Computed values

Compound & System & Theory & Remark & Result \\
\hline
the gas-phase ion-pair formation e⁻ + HfCl3(OSiMe3) → HfCl2(OSiMe3)⁺ (rearranged) + Cl⁻ + e⁻ & - & ωB97M-V//ωB97X-D3(BJ) & not checked against measurements & thermochemical threshold at 0 K 8.20 eV \\
diamond-cubic germanium & Sn_Ge–C_Ge, at the measured lattice, charge 0, atom: C with 3 Ge at 2.08 Å and 1 Sn at 2.27 Å, part of the defect & HSE06 ΔSCF on r2SCAN geometries & such values missed their lab check; one k-point can split like atoms by about 0.3 eV & C 1s binding energy minus that of carbon substituting for germanium in charge state 0 -0.19 eV \\
B-covered Ir(111) surface (atomic B adlayer) & 1.03 nm² cell & rev-vdW-DF2 & - & mean reaction energy per adsorbate for forming the adlayer from BH₃(g) and H₂(g), at 1.0 nm⁻² -1.48 eV; mean reaction energy per adsorbate for forming the adlayer from BH₃(g) and H₂(g), at 3.9 nm⁻² -1.37 eV; mean reaction energy per adsorbate for forming the adlayer from BH₃(g) and H₂(g), at 7.8 nm⁻² -1.28 eV; mean reaction energy per adsorbate for forming the adlayer from BH₃(g) and H₂(g), at 9.7 nm⁻² -1.26 eV; mean reaction energy per adsorbate for forming the adlayer from BH₃(g) and H₂(g), at 11.6 nm⁻² -1.25 eV; mean reaction energy per adsorbate for forming the adlayer from BH₃(g) and H₂(g), at 23.3 nm⁻² -1.15 eV \\
amorphous-phase InGaZnO₄ & O atom (bonded to 1 In and 3 Zn; 2.77 Å from the defect) at interstitial H (charge -1; as H on metal; nearest metals In at 1.9 Å, Zn at 2.1 Å, Ga at 2.1 Å, Zn at 2.3 Å and In at 3.1 Å) & HSE06 on r2SCAN geometries & such values missed their lab check; a learned potential made the glass; usually not the lowest form at this charge & ¹⁷O C_Q 3.34 MHz \\
non-crystalline In–Ga–Zn oxide with [In]:[Ga]:[Zn] = 10:1:1 & Ga atom (bonded to 5 O; 3.07 Å from the defect) at interstitial H (charge -1; as H on metal; nearest metals In at 1.8 Å, In at 1.9 Å, Ga at 3.1 Å, Ga at 3.3 Å and In at 3.3 Å) & r2SCAN & not checked against measurements; a learned potential made the glass; usually not the lowest form at this charge; includes a lasting rearrangement of the glass; without the cell's charged background, about 0.2 eV higher per unit of positive charge; with the core hole its sign may differ & initial-state gallium 1s core-electron binding energy minus its mean value in the film without defects 0.07 eV; Ga 1s BE shift (initial state only, same atom, defective minus pristine) 0.41 eV \\
polar orthorhombic (Pca21) Hf0.5Zr0.5O2 with Si on 6.25% of the cation sites & (111) film at -1% biaxial strain, one quasi-random Hf15Zr15Si2O64 cell & r2SCAN+rVV10 & - & mass density ρ 8.047 g/cm3; effective frequency of the polar lattice vibrations 292 cm⁻¹ \\
the reaction SiCl3CH3* → SiCl2CH3* + Cl* on Si-terminated tetragonal MoSi2(112) & - & optB88-vdW//rev-vdW-DF2 & not checked against measurements & reaction energy with each species adsorbed separately -1.27 eV \\
Si₀.₅Ge₀.₅(100)-(2×1) with one Cl per dimer atom & etch step (*Ge)GeCl3 + Cl(g) → *Ge• + GeCl4(g) (Cl• breaking the last Ge-Ge back bond; once the site has reacted with 2 Cl2), at a site where one Ge atom starts bonded to Cl at 2.17, Cl at 2.17, Cl at 2.18, Ge at 2.57 Å, 1.22 nm² cell & HSE06-D3(BJ)//r2SCAN+rVV10 with a CCSD(T) cluster correction & not checked against measurements; includes the strain of a crowded layer; one random arrangement of the alloy; without the halogen atom's spin-orbit coupling & adsorption energy before reaction (negative if bound) -0.12 eV \\